Computed values

Compound & System & Theory & Remark & Result \\
\hline
the aqueous cleavage of the Si-C bond of SiF3-CH3 (a cluster model of a low-k organosilicate) by water (helped by NH3) & 3 further explicit waters, etchant at 1 mol/L, associative path & LC-ωPBE-D3(BJ)/SMD//B3LYP-D4 & this method missed its lab check; the change with temperature is unreliable & lg(k/s⁻¹) per bond from Eyring theory at 80 °C and c(etchant) = 1 mol/L -8.1 \\
the aqueous cleavage of the Si-Si bond of Si(OH)2-Si on an edge of a ten-atom cage cut from silicon and capped with H, as on a (100) face (a cluster model of silicon) by F⁻ & 3 further explicit waters, etchant at 1 mol/L, associative path & r2SCAN-D4/SMD//B3LYP-D4 & this method missed its lab check; the change with temperature is unreliable & lg(k/s⁻¹) per bond from Eyring theory at 80 °C and c(etchant) = 1 mol/L 6.4 \\
H2PO4⁻-mediated W–O bond scission in the WO3 model cluster WO2(OH)-OWO2OH in water & 3 further explicit waters, etchant at 1 mol/L, a path on which the metal first binds the new group & ωB97M-V/C-PCM//B3LYP-D4 & this method missed its lab check; the change with temperature is unreliable; the metal has fewer neighbors than in many solids, so may react far more easily than its film; the metal may hold too few waters; ωB97M-V's barriers on metals are below measured ones; forms with a further bridge, which can be much lower, were left out & lg(k/s⁻¹) per bond from Eyring theory at 80 °C and c(etchant) = 1 mol/L 4.3; lg(k/s⁻¹) per bond from Eyring theory at 160 °C and c(etchant) = 1 mol/L 5.9 \\
Si–Cl bond-breaking reaction of SiCl(OH)2-Cl with HF in water & 3 further explicit waters, etchant at 1 mol/L, associative path & PBE0-D3(BJ)/SMD//B3LYP-D4 & this method missed its lab check; the change with temperature is unreliable & lg(k/s⁻¹) per bond from Eyring theory at 80 °C and c(etchant) = 1 mol/L 4.4 \\
water attack on SiHF2-H with Si–H bond rupture in aqueous media & 3 further explicit waters, in pure water, associative path & DLPNO-CCSD(T)/CBS//B3LYP-D4 plus ωB97M-V/SMD solvation & this method missed its lab check; the change with temperature is unreliable & lg(k/s⁻¹) per bond from Eyring theory in pure H2O at 80 °C 0.4; lg(k/s⁻¹) per bond from Eyring theory in pure H2O at 160 °C 1.4 \\
aqueous-phase Ge–Si bond scission in the SiGe cluster model GeH2(SiH3)-SiH3 by HO2⁻ without O–O cleavage in the anion & 3 further explicit waters, etchant at 1 mol/L, direct path with no adduct & LC-ωPBE-D3(BJ)/SMD//B3LYP-D4 & this method missed its lab check; the change with temperature is unreliable; rough, as its top isn't a saddle; ωB97M-V's barriers for Ge and SiGe are far above those from measured etch rates & lg(k/s⁻¹) per bond from Eyring theory at 80 °C and c(etchant) = 1 mol/L -8.5 \\
aqueous oxidation of the Si-H bond of SiH(SiH3)2-H (a cluster model of silicon) by H2O2 with F⁻ & 3 further explicit waters, etchant at 1 mol/L, its parts already together, multistep oxidation & r2SCAN-D4/SMD//B3LYP-D4 & this method missed its lab check; the change with temperature is unreliable & log10 of the Eyring rate constant per bond (s⁻¹) at 80 °C and 1 M preassociated etchant -0.3 \\
reaction in which aqueous F⁻ cleaves the Si-Cl bond of SiCl2(OH)-Cl & 3 further explicit waters, etchant at 1 mol/L, associative path & ωB97M-V/C-PCM//B3LYP-D4 & this method missed its lab check; the change with temperature is unreliable & lg(k/s⁻¹) per bond from Eyring theory at 80 °C and c(etchant) = 1 mol/L 6.9 \\
the aqueous cleavage of the Si-O bond of Si(OH)-O at a corner of the cage Si4O6, whose other corners bear H (a cluster model of SiO2) by HF with H3O⁺ & 3 further explicit waters, etchant at 1 mol/L, its parts already together, associative path & r2SCAN-D4/SMD//B3LYP-D4 & this method missed its lab check; the change with temperature is unreliable & log10 of the Eyring rate constant per bond (s⁻¹) at 80 °C and 1 M preassociated etchant 4.6 \\
aqueous cleavage of the Si-O bond of Si(OH)2F-OSiH3 (a cluster model of SiO2) by water (helped by acetic acid) & 3 further explicit waters, etchant at 1 mol/L, associative path & LC-ωPBE-D3(BJ)/SMD//B3LYP-D4 & this method missed its lab check; the change with temperature is unreliable & lg(k/s⁻¹) per bond from Eyring theory at 80 °C and c(etchant) = 1 mol/L 2.8 \\
the aqueous oxidation of the Ge-H bond of GeH(GeH3)2-H (a cluster model of germanium) by peracetic acid with HF & 3 further explicit waters, etchant at 1 mol/L, its parts already together, one-step oxidation & LC-ωPBE-D3(BJ)/SMD//B3LYP-D4 & this method missed its lab check; the change with temperature is unreliable; B3LYP-D4 and ωB97M-V disagree, so the saddle may be misplaced; ωB97M-V's barriers for Ge and SiGe are far above those from measured etch rates & log10 of the Eyring rate constant per bond (s⁻¹) at 80 °C and 1 M preassociated etchant -9.1 \\
Si-Si bond scission (Si cluster model: SiH2(SiH3)-SiH3, etchant: aqueous HO2⁻, O-O bond unbroken) & 3 further explicit waters, etchant at 1 mol/L, associative path & LC-ωPBE-D3(BJ)/SMD//B3LYP-D4 & this method missed its lab check; the change with temperature is unreliable; rough, as its top isn't a saddle & lg(k/s⁻¹) per bond from Eyring theory at 80 °C and c(etchant) = 1 mol/L -0.9 \\
the aqueous cleavage of the Si-Sn bond of SiH2(OH)-SnH3 (a cluster model of SiGeSn) by F⁻ & 3 further explicit waters, etchant at 1 mol/L, direct path with no adduct & LC-ωPBE-D3(BJ)/SMD//B3LYP-D4 & this method missed its lab check; the change with temperature is unreliable; a lower path may exist & lg(k/s⁻¹) per bond from Eyring theory at 80 °C and c(etchant) = 1 mol/L 2.6 \\
HF2⁻-mediated Mo–O bond scission in the MoO3 model cluster MoO2(OH)-OMoO2OH in water & 3 further explicit waters, etchant at 1 mol/L, a path on which the metal first binds the new group & LC-ωPBE-D3(BJ)/SMD//B3LYP-D4 & this method missed its lab check; the change with temperature is unreliable; rough, as its top isn't a saddle; the metal has fewer neighbors than in many solids, so may react far more easily than its film; the metal may hold too few waters; ωB97M-V's barriers on metals are below measured ones; forms with a further bridge, which can be much lower, were left out & lg(k/s⁻¹) per bond from Eyring theory at 80 °C and c(etchant) = 1 mol/L 7.6 \\
aqueous cleavage of the B-O bond of [B(OH)3-OSiH3]⁻ (a cluster model of borosilicate glass) by water (helped by H3PO4) & 3 further explicit waters, etchant at 1 mol/L, dissociative path & PBE0-D3(BJ)/SMD//B3LYP-D4 & this method missed its lab check; the change with temperature is unreliable & lg(k/s⁻¹) per bond from Eyring theory at 80 °C and c(etchant) = 1 mol/L 5.7; lg(k/s⁻¹) per bond from Eyring theory at 160 °C and c(etchant) = 1 mol/L 6.9 \\
aqueous Si-N bond scission in Si(OH)3-NHSiH3 (a cluster representing silicon nitride) by H3PO4 in the presence of H3O⁺ & 3 further explicit waters, etchant at 1 mol/L, its parts already together, associative path & PBE0-D3(BJ)/SMD//B3LYP-D4 & this method missed its lab check; the change with temperature is unreliable; ωB97M-V's Si-N barriers are far below those from measured etch rates & log10 of the Eyring rate constant per bond (s⁻¹) at 80 °C and 1 M preassociated etchant 7.0; log10 of the Eyring rate constant per bond (s⁻¹) at 160 °C and 1 M preassociated etchant 6.1 \\